| crystal | symmetry | case | method | remark | me* [m_0] |
|---|---|---|---|---|---|
| monoclinic C6H12 | #14 | under 3 GPa pressure | rVV10 | - | 1.45 |
| alpha-zinc phosphide | #137 | under 10 GPa pressure | PBEsol | doubtful: the gap is so narrow that the bands may be inverted | 0.28 |
| monoclinic Sr2SiCN4 | #12 | - | PBEsol | - | 0.57 |
| orthorhombic NaBBr4 | #63 | - | r²SCAN | doubtful | 1.33 |
| C4O2Te4 | P21/c | - | r2SCAN+D3(BJ) | doubtful | 1.68 |
| monoclinic ordered Al2Te0.5Se2.5 | #5 | - | LDA | - | 0.08 |
| C20H8N2S4 | P21 | at 4.5 GPa | rev-vdW-DF2 | - | 5.64 |
| monoclinic GaInBa2O5 | #8 | (001) biaxial strain, ε = +1% | PBEsol | - | 0.31 |
| monoclinic AlGa2In3P6 | #6 | +2.25% shear, axes [010] and [100] | r²SCAN | - | 0.13 |
| rhombohedral Bi2Sr3S6 | #166 | - | LDA | - | 0.35 |
| monoclinic indium disilicate (In2Si2O7) | #11 | - | PBEsol | - | 0.32 |
| tetragonal zinc selenate (ZnSeO4) | #88 | - | vdW-DF3-opt2 | - | 0.35 |
| scheelite-type potassium pertechnetate | - | (001) biaxial strain, ε = -0.8% | rSCAN | - | 2.65 |
| monoclinic Cd2Pb3S5 | #12 | - | LDA | - | 0.27 |
| Cd2ZnWO6 | P21/c | +1.5% shear strain between [001] and [010] | r²SCAN | - | 0.78 |
| ordered W0.5Mo0.5S1.5Se0.5 | - | free-standing 2D crystal, ΔL/L0 = +2% along the in-plane direction orthogonal to a shortest lattice vector, other dimensions clamped | r²SCAN | - | 0.36 |
| trigonal ordered Cs0.5K0.5PbAs | #156 | - | MVS | - | 0.22 |
| rhombohedral Bi2SbGaS6 | #160 | - | LDA | doubtful | 0.27 |
| monoclinic MnSnO4 | #14 | - | PBEsol | doubtful | 1.12 |
| tetragonal AuNa2K3O2Te | #115 | (001) biaxial strain, ε = +1% | r²SCAN | - | 1.02 |
| tetragonal SnLaO2Br | #107 | - | PBEsol | - | 0.46 |
| rhombohedral ZrAl2SrO6 | #155 | - | r²SCAN | - | 1.42 |
| MgZn4S3Se2 | R3m | - | PBEsol | - | 0.15 |
| tetragonal TaLi3Se4 | #121 | - | HSE06 | - | 1.24 |